acetone adsorbed on bare monoclinic WO3(001), molecular adsorbate, areal density 0.92 nm⁻² by r²SCAN+rVV10 -> net Bader charge of the adsorbate 0.10 e, vacuum level shift upon adsorption -1.30 eV